Relaxed structures from a DFT study of Pt on Si's site at the Frank partial of vacancy type in Si (Fd-3m)

They can include metastable forms and reference structures, such as a clean host or a free molecule. Learned potentials proposed many of the starting structures, and made any amorphous part.

The defect in the dipole's cell (PtSi615, charge -1, net moment 1 μB), relaxed in r2SCAN:
616
Lattice="21.269 -20.057 -2.2998 19.0102 20.057 1.6686 0 0 15.3992" pbc="T T T"
Si 34.021 -6.04 -0.571
Si 34.021 -3.641 -0.584
Si 29.56 -3.122 -0.582
Si 36.257 -2.786 -0.601
Si 31.846 -7.048 -0.539
Si 22.988 -13.384 -0.357
Si 23.022 -11.031 -0.363
Si 29.707 -10.595 -0.442
Si 25.25 -10.157 -0.393
Si 25.285 -7.799 -0.396
Si 20.736 -7.295 -0.358
Si 27.47 -6.791 -0.435
Si 20.734 -4.989 -0.357
Si 27.495 -4.416 -0.413
Si 22.935 -4.212 -0.363
Si 18.609 -1.136 -0.376
Si 18.422 -17.278 -0.326
Si 20.698 -16.525 -0.338
Si 20.732 -14.174 -0.335
Si 16.177 -13.318 -0.294
Si 16.196 -10.956 -0.29
Si 18.477 -10.338 -0.326
Si 18.497 -8.02 -0.336
Si 14.017 -6.879 -0.292
Si 14.037 -4.545 -0.331
Si 16.344 -4.167 -0.347
Si 22.784 -1.932 -0.306
Si 11.756 -9.714 -0.191
Si 11.727 -7.326 -0.161
Si 24.894 -1.109 -0.229
Si 24.774 1.16 -0.205
Si 7.355 -6.054 -0.081
Si 7.388 -3.636 -0.039
Si 9.659 -2.886 -0.046
Si 0.556 0.392 0.032
Si 27.019 1.417 0.017
Si 2.807 -0.381 0.051
Si 7.308 0.439 0.134
Si 9.544 -0.349 0.243
Si 30.499 0.418 1.193
Si 32.869 -2.861 1.339
Si 13.184 -1.368 1.271
Si 32.785 -0.423 1.267
Si 39.681 -0.379 1.316
Si 37.428 0.394 1.3
Si 30.7 -6.315 1.386
Si 30.701 -3.883 1.356
Si 15.463 -1.138 1.425
Si 30.593 2.934 1.389
Si 32.867 3.669 1.38
Si 32.913 6.084 1.417
Si 26.363 -13.255 1.54
Si 26.39 -10.879 1.527
Si 28.569 -9.878 1.488
Si 28.599 -7.489 1.482
Si 24.13 -7.122 1.536
Si 24.15 -4.79 1.547
Si 26.327 -3.784 1.521
Si 15.437 1.127 1.524
Si 28.55 7.352 1.492
Si 28.519 9.739 1.522
Si 21.851 -17.287 1.584
Si 24.11 -16.489 1.574
Si 17.308 -14.126 1.622
Si 24.134 -14.126 1.565
Si 19.586 -13.422 1.595
Si 19.62 -11.082 1.594
Si 21.874 -10.31 1.566
Si 15.108 -10.09 1.643
Si 21.903 -7.976 1.561
Si 15.108 -7.746 1.627
Si 17.398 -7.237 1.591
Si 17.424 -4.94 1.578
Si 19.644 -4.223 1.571
Si 12.966 -3.654 1.593
Si 19.63 -1.917 1.557
Si 26.28 -1.462 1.616
Si 21.776 -1.148 1.612
Si 17.546 1.948 1.597
Si 23.956 4.179 1.645
Si 26.262 4.56 1.635
Si 26.263 6.895 1.611
Si 21.786 8.038 1.649
Si 21.797 10.357 1.649
Si 24.079 10.979 1.616
Si 24.09 13.341 1.628
Si 12.835 -10.64 1.718
Si 21.727 1.152 1.673
Si 17.36 4.226 1.673
Si 12.772 4.419 1.737
Si 19.561 5.003 1.661
Si 19.547 7.31 1.672
Si 14.988 7.807 1.714
Si 15.017 10.167 1.72
Si 17.245 11.043 1.689
Si 17.272 13.396 1.691
Si 19.528 14.187 1.668
Si 19.553 16.538 1.678
Si 21.828 17.292 1.667
Si 8.411 -6.998 1.827
Si 10.656 -6.368 1.789
Si 10.661 -3.949 1.837
Pt 28.018 0.212 1.828
Si 23.876 1.906 1.754
Si 12.798 6.798 1.755
Si 10.557 10.602 1.776
Si 3.97 -3.551 1.916
Si 6.242 -2.802 1.903
Si 3.987 2.801 1.949
Si 10.689 3.145 1.934
Si 6.224 3.661 1.938
Si 6.234 6.055 1.913
Si 8.413 7.057 1.88
Si 6.188 -0.389 2.033
Si 3.949 0.407 1.986
Si 10.564 0.678 2.225
Si 12.607 -0.119 3.137
Si 36.262 -2.788 3.242
Si 29.662 -0.757 3.204
Si 36.272 -0.393 3.203
Si 34.02 0.397 3.167
Si 31.848 -7.052 3.306
Si 34.024 -6.046 3.273
Si 34.028 -3.65 3.255
Si 29.603 -3.185 3.322
Si 34.007 2.818 3.287
Si 36.281 3.565 3.274
Si 29.707 -10.596 3.407
Si 27.468 -6.791 3.42
Si 27.499 -4.417 3.426
Si 16.463 -1.899 3.37
Si 14.225 1.583 3.442
Si 29.627 3.992 3.352
Si 29.625 6.402 3.397
Si 31.866 7.03 3.359
Si 18.425 -17.278 3.522
Si 20.7 -16.525 3.512
Si 20.733 -14.174 3.515
Si 22.989 -13.384 3.493
Si 23.023 -11.031 3.486
Si 18.48 -10.336 3.524
Si 25.25 -10.159 3.458
Si 18.502 -8.016 3.512
Si 25.285 -7.8 3.455
Si 20.743 -7.289 3.49
Si 20.745 -4.98 3.49
Si 14.037 -4.545 3.519
Si 16.344 -4.168 3.501
Si 22.949 -4.203 3.476
Si 22.849 -1.917 3.512
Si 18.608 -1.136 3.468
Si 24.987 -1.119 3.524
Si 18.556 1.164 3.523
Si 25.177 7.77 3.538
Si 25.17 10.115 3.532
Si 27.443 10.671 3.464
Si 16.179 -13.32 3.556
Si 16.198 -10.957 3.56
Si 14.018 -6.879 3.557
Si 24.989 1.143 3.647
Si 20.701 1.932 3.58
Si 27.337 3.639 3.555
Si 13.973 3.867 3.636
Si 20.659 4.239 3.579
Si 16.162 4.819 3.608
Si 22.877 4.957 3.566
Si 16.156 7.147 3.63
Si 22.888 7.256 3.569
Si 18.383 7.995 3.602
Si 18.398 10.328 3.607
Si 20.652 11.099 3.579
Si 13.896 13.265 3.645
Si 20.676 13.438 3.586
Si 16.124 14.138 3.619
Si 22.954 14.142 3.561
Si 16.141 16.502 3.617
Si 18.4 17.3 3.606
Si 11.757 -9.712 3.66
Si 11.728 -7.324 3.69
Si 11.661 7.493 3.693
Si 11.695 9.883 3.693
Si 13.874 10.888 3.651
Si 7.355 -6.053 3.768
Si 7.387 -3.635 3.81
Si 9.658 -2.886 3.804
Si 27.306 1.304 3.762
Si 9.554 6.323 3.804
Si 2.807 -0.38 3.899
Si 0.556 0.392 3.878
Si 7.36 2.876 3.866
Si 9.543 3.892 3.852
Si 7.306 0.439 3.984
Si 9.543 -0.348 4.092
Si 30.767 0.335 5.029
Si 13.182 -1.367 5.119
Si 32.986 -0.44 5.108
Si 37.428 0.393 5.141
Si 30.748 -3.93 5.226
Si 32.912 -2.877 5.192
Si 39.68 -0.378 5.161
Si 30.613 2.895 5.236
Si 32.877 3.654 5.232
Si 28.571 -9.88 5.339
Si 28.606 -7.492 5.333
Si 30.723 -6.345 5.252
Si 15.461 -1.137 5.272
Si 32.916 6.075 5.267
Si 28.553 7.356 5.342
Si 21.851 -17.287 5.434
Si 24.11 -16.489 5.425
Si 24.134 -14.126 5.415
Si 19.59 -13.421 5.445
Si 26.363 -13.256 5.391
Si 19.621 -11.081 5.444
Si 26.391 -10.88 5.378
Si 21.874 -10.311 5.416
Si 21.899 -7.978 5.412
Si 17.399 -7.237 5.44
Si 24.125 -7.13 5.387
Si 17.426 -4.939 5.426
Si 24.132 -4.802 5.398
Si 19.647 -4.221 5.416
Si 26.321 -3.85 5.38
Si 12.965 -3.654 5.442
Si 19.651 -1.915 5.388
Si 21.805 -1.15 5.43
Si 15.434 1.128 5.371
Si 17.543 1.948 5.44
Si 28.519 9.742 5.373
Si 17.313 -14.123 5.473
Si 15.107 -10.092 5.492
Si 15.109 -7.747 5.476
Si 26.113 -1.552 5.512
Si 21.767 1.151 5.486
Si 23.93 1.898 5.548
Si 17.36 4.227 5.52
Si 23.959 4.176 5.485
Si 26.261 4.553 5.473
Si 19.56 5.005 5.506
Si 26.268 6.893 5.452
Si 19.546 7.312 5.52
Si 21.785 8.039 5.495
Si 21.796 10.358 5.497
Si 17.245 11.043 5.537
Si 24.078 10.981 5.463
Si 24.09 13.343 5.476
Si 17.271 13.396 5.539
Si 19.527 14.188 5.516
Si 19.553 16.539 5.526
Si 21.828 17.293 5.516
Si 12.833 -10.644 5.567
Si 10.655 -6.367 5.639
Si 12.771 4.42 5.586
Si 12.797 6.798 5.604
Si 14.987 7.807 5.562
Si 15.016 10.167 5.569
Si 10.558 10.6 5.624
Si 8.41 -6.996 5.677
Si 10.66 -3.948 5.687
Si 8.413 7.056 5.73
Si 3.969 -3.55 5.765
Si 6.241 -2.802 5.753
Si 3.948 0.407 5.836
Si 3.987 2.801 5.799
Si 10.688 3.144 5.783
Si 6.223 3.661 5.788
Si 6.234 6.055 5.763
Si 6.188 -0.388 5.883
Si 27.72 0.165 5.854
Si 10.562 0.678 6.075
Si 29.707 -0.675 6.873
Si 12.606 -0.12 6.986
Si 34.092 0.403 7.042
Si 34.034 -6.052 7.129
Si 34.047 -3.657 7.115
Si 29.592 -3.147 7.121
Si 36.278 -2.79 7.098
Si 36.32 -0.395 7.074
Si 34.024 2.819 7.141
Si 36.292 3.569 7.125
Si 31.862 -7.069 7.17
Si 16.472 -1.898 7.211
Si 29.618 3.97 7.196
Si 29.621 6.392 7.242
Si 31.863 7.023 7.207
Si 22.991 -13.382 7.343
Si 23.024 -11.03 7.337
Si 29.709 -10.598 7.259
Si 25.252 -10.157 7.308
Si 25.286 -7.797 7.306
Si 20.736 -7.294 7.34
Si 27.476 -6.794 7.271
Si 20.734 -4.986 7.341
Si 27.508 -4.417 7.285
Si 16.345 -4.166 7.349
Si 22.934 -4.21 7.33
Si 18.62 -1.136 7.302
Si 14.221 1.583 7.288
Si 27.443 10.673 7.314
Si 18.43 -17.276 7.376
Si 20.703 -16.523 7.363
Si 20.735 -14.172 7.366
Si 16.178 -13.322 7.405
Si 16.195 -10.959 7.41
Si 18.477 -10.339 7.373
Si 18.497 -8.02 7.363
Si 14.018 -6.878 7.406
Si 14.038 -4.544 7.368
Si 22.776 -1.928 7.38
Si 24.886 -1.106 7.428
Si 18.573 1.164 7.354
Si 20.722 1.932 7.399
Si 27.313 3.68 7.415
Si 20.657 4.239 7.423
Si 22.874 4.955 7.408
Si 22.889 7.255 7.412
Si 25.177 7.771 7.38
Si 18.381 7.996 7.449
Si 25.17 10.116 7.378
Si 20.651 11.101 7.427
Si 20.675 13.439 7.435
Si 22.952 14.144 7.409
Si 11.757 -9.713 7.509
Si 11.728 -7.325 7.538
Si 24.847 1.159 7.54
Si 13.972 3.868 7.485
Si 16.161 4.82 7.455
Si 16.155 7.147 7.478
Si 11.662 7.492 7.543
Si 11.696 9.882 7.543
Si 18.397 10.329 7.456
Si 13.875 10.887 7.501
Si 13.898 13.264 7.495
Si 16.126 14.138 7.469
Si 16.143 16.502 7.465
Si 18.402 17.301 7.454
Si 7.354 -6.052 7.618
Si 7.387 -3.634 7.66
Si 9.657 -2.885 7.654
Si 2.805 -0.38 7.749
Si 0.554 0.392 7.728
Si 27.122 1.391 7.726
Si 7.36 2.875 7.717
Si 9.543 3.891 7.703
Si 9.554 6.323 7.654
Si 7.305 0.439 7.835
Si 9.543 -0.348 7.944
Si 30.725 0.358 8.836
Si 32.961 -0.426 8.935
Si 32.906 -2.865 9.033
Si 13.191 -1.368 8.967
Si 39.695 -0.379 9.022
Si 37.45 0.396 9.009
Si 30.717 -6.321 9.089
Si 30.728 -3.889 9.052
Si 15.472 -1.137 9.118
Si 30.608 2.904 9.086
Si 32.877 3.654 9.081
Si 32.914 6.074 9.116
Si 26.364 -13.255 9.241
Si 26.392 -10.878 9.228
Si 28.573 -9.879 9.19
Si 28.609 -7.489 9.185
Si 24.121 -7.134 9.237
Si 24.122 -4.806 9.249
Si 26.31 -3.855 9.228
Si 19.614 -1.918 9.246
Si 15.44 1.128 9.21
Si 28.55 7.352 9.189
Si 28.519 9.741 9.22
Si 21.851 -17.287 9.287
Si 24.111 -16.489 9.276
Si 17.31 -14.125 9.323
Si 24.135 -14.126 9.266
Si 19.588 -13.422 9.295
Si 19.618 -11.083 9.294
Si 21.872 -10.313 9.266
Si 15.104 -10.094 9.342
Si 21.895 -7.981 9.262
Si 15.105 -7.75 9.326
Si 17.394 -7.24 9.29
Si 17.419 -4.942 9.276
Si 19.638 -4.224 9.268
Si 12.967 -3.653 9.291
Si 21.756 -1.147 9.298
Si 17.549 1.948 9.273
Si 23.94 4.193 9.341
Si 26.243 4.58 9.33
Si 26.258 6.911 9.304
Si 21.784 8.039 9.34
Si 21.795 10.359 9.344
Si 24.076 10.984 9.309
Si 24.088 13.345 9.324
Si 12.831 -10.646 9.416
Si 26.07 -1.565 9.373
Si 21.695 1.153 9.352
Si 23.833 1.922 9.437
Si 17.359 4.226 9.367
Si 12.773 4.419 9.437
Si 19.558 5.004 9.352
Si 19.545 7.311 9.366
Si 14.988 7.806 9.413
Si 15.017 10.167 9.42
Si 17.246 11.043 9.388
Si 17.272 13.396 9.39
Si 19.528 14.188 9.367
Si 19.554 16.538 9.377
Si 21.828 17.292 9.366
Si 8.411 -6.996 9.526
Si 10.656 -6.367 9.488
Si 10.661 -3.947 9.536
Si 12.798 6.798 9.455
Si 10.564 10.588 9.482
Si 3.969 -3.551 9.616
Si 6.24 -2.802 9.603
Si 3.986 2.8 9.65
Si 10.69 3.144 9.633
Si 6.223 3.66 9.639
Si 6.234 6.054 9.613
Si 8.414 7.054 9.581
Si 6.184 -0.388 9.734
Si 27.681 0.139 9.706
Si 3.943 0.407 9.688
Si 10.569 0.677 9.925
Si 29.692 -0.664 10.698
Si 12.616 -0.118 10.835
Si 36.27 -2.787 10.946
Si 36.298 -0.392 10.921
Si 34.06 0.403 10.889
Si 31.853 -7.051 11.013
Si 34.029 -6.045 10.977
Si 34.035 -3.648 10.963
Si 29.58 -3.136 10.966
Si 34.016 2.82 10.993
Si 36.287 3.568 10.975
Si 29.608 3.973 11.047
Si 29.71 -10.597 11.108
Si 27.474 -6.79 11.119
Si 27.5 -4.411 11.135
Si 16.462 -1.899 11.069
Si 14.237 1.583 11.138
Si 29.616 6.393 11.092
Si 31.859 7.021 11.056
Si 18.422 -17.278 11.227
Si 20.698 -16.525 11.213
Si 20.732 -14.174 11.216
Si 22.989 -13.383 11.193
Si 23.022 -11.031 11.187
Si 18.475 -10.341 11.223
Si 25.251 -10.157 11.157
Si 18.494 -8.022 11.213
Si 25.285 -7.797 11.155
Si 20.733 -7.296 11.191
Si 20.728 -4.99 11.191
Si 14.036 -4.546 11.218
Si 16.342 -4.168 11.201
Si 22.927 -4.212 11.182
Si 22.748 -1.932 11.233
Si 18.606 -1.136 11.168
Si 18.531 1.164 11.21
Si 25.167 7.787 11.23
Si 25.166 10.127 11.226
Si 27.442 10.673 11.162
Si 16.174 -13.323 11.255
Si 16.193 -10.96 11.26
Si 14.016 -6.88 11.257
Si 24.852 -1.109 11.286
Si 20.667 1.937 11.262
Si 27.3 3.687 11.255
Si 13.975 3.866 11.335
Si 20.645 4.244 11.275
Si 16.165 4.817 11.306
Si 22.86 4.969 11.264
Si 16.158 7.145 11.329
Si 22.88 7.266 11.263
Si 18.384 7.993 11.3
Si 18.398 10.327 11.307
Si 20.652 11.098 11.278
Si 20.675 13.438 11.286
Si 16.13 14.136 11.322
Si 22.953 14.142 11.261
Si 16.15 16.5 11.322
Si 18.406 17.3 11.308
Si 11.755 -9.713 11.358
Si 11.727 -7.325 11.388
Si 24.813 1.157 11.382
Si 11.664 7.488 11.396
Si 11.7 9.876 11.399
Si 13.878 10.884 11.354
Si 13.903 13.262 11.351
Si 7.355 -6.053 11.468
Si 7.388 -3.635 11.51
Si 9.659 -2.886 11.504
Si 9.556 6.321 11.504
Si 2.805 -0.381 11.606
Si 0.554 0.392 11.591
Si 27.086 1.399 11.551
Si 7.361 2.875 11.566
Si 9.544 3.89 11.552
Si 7.307 0.439 11.683
Si 9.545 -0.348 11.792
Si 30.684 0.369 12.692
Si 13.187 -1.366 12.819
Si 32.924 -0.419 12.787
Si 30.709 -6.312 12.937
Si 30.715 -3.877 12.905
Si 32.893 -2.858 12.882
Si 39.671 -0.378 12.877
Si 37.413 0.393 12.869
Si 30.596 2.908 12.938
Si 32.867 3.654 12.931
Si 28.572 -9.878 13.037
Si 28.607 -7.489 13.033
Si 15.466 -1.137 12.975
Si 32.91 6.073 12.966
Si 28.545 7.354 13.039
Si 21.851 -17.287 13.135
Si 24.11 -16.489 13.124
Si 24.134 -14.126 13.115
Si 19.585 -13.424 13.145
Si 26.363 -13.255 13.09
Si 19.617 -11.084 13.143
Si 26.391 -10.879 13.077
Si 21.872 -10.314 13.115
Si 21.895 -7.98 13.111
Si 17.394 -7.241 13.141
Si 24.12 -7.131 13.086
Si 17.419 -4.942 13.127
Si 24.124 -4.803 13.099
Si 19.638 -4.225 13.121
Si 26.308 -3.842 13.081
Si 12.966 -3.653 13.141
Si 19.621 -1.919 13.106
Si 15.438 1.128 13.073
Si 17.547 1.948 13.146
Si 26.251 6.921 13.145
Si 28.517 9.741 13.07
Si 17.306 -14.126 13.172
Si 15.103 -10.095 13.192
Si 15.104 -7.75 13.176
Si 26.051 -1.552 13.218
Si 21.765 -1.148 13.166
Si 21.666 1.152 13.194
Si 17.359 4.226 13.222
Si 23.933 4.195 13.185
Si 26.232 4.596 13.169
Si 19.559 5.004 13.21
Si 19.546 7.311 13.221
Si 21.784 8.039 13.198
Si 21.796 10.358 13.198
Si 17.247 11.042 13.24
Si 24.077 10.981 13.165
Si 24.089 13.343 13.177
Si 17.273 13.395 13.243
Si 19.529 14.187 13.219
Si 19.554 16.538 13.231
Si 21.828 17.292 13.219
Si 12.829 -10.647 13.265
Si 10.655 -6.368 13.338
Si 23.794 1.926 13.27
Si 12.774 4.416 13.287
Si 12.8 6.794 13.307
Si 14.99 7.805 13.264
Si 15.019 10.165 13.272
Si 10.56 10.6 13.327
Si 8.411 -6.998 13.376
Si 10.661 -3.949 13.386
Si 8.414 7.055 13.43
Si 3.971 -3.552 13.467
Si 6.242 -2.802 13.453
Si 27.615 0.19 13.54
Si 3.951 0.407 13.538
Si 3.987 2.801 13.5
Si 10.69 3.143 13.483
Si 6.224 3.66 13.488
Si 6.235 6.055 13.463
Si 6.19 -0.389 13.583
Si 10.565 0.677 13.774
Si 29.602 -0.653 14.551
Si 12.609 -0.12 14.687
Si 36.247 -0.391 14.787
Si 33.983 0.399 14.773
Si 34.002 2.82 14.845
Si 36.278 3.565 14.825
Si 16.464 -1.898 14.921
Si 29.585 3.972 14.894
Si 29.61 6.39 14.941
Si 31.854 7.021 14.905
Si 14.227 1.582 14.993
Si 27.442 10.671 15.014
Si 18.557 1.165 15.076
Si 20.701 1.933 15.138
Si 27.274 3.683 15.078
Si 20.655 4.24 15.13
Si 22.872 4.959 15.124
Si 22.887 7.257 15.119
Si 25.175 7.772 15.09
Si 25.169 10.116 15.082
Si 20.653 11.098 15.13
Si 20.677 13.438 15.137
Si 22.954 14.142 15.112
Si 13.974 3.866 15.187
Si 16.163 4.818 15.159
Si 16.157 7.145 15.18
Si 11.662 7.492 15.243
Si 18.384 7.994 15.153
Si 11.696 9.883 15.245
Si 18.399 10.327 15.158
Si 13.875 10.888 15.203
Si 13.896 13.267 15.2
Si 16.124 14.139 15.172
Si 16.14 16.504 15.173
Si 18.399 17.301 15.159
Si 7.361 2.875 15.416
Si 9.544 3.891 15.402
Si 9.555 6.322 15.354
